Calculated properties

* tetragonal magnesium niobium silicide (MgNb2Si) (P4_2/mmc): r2SCAN meta-GGA volume 16.7 Å3/atom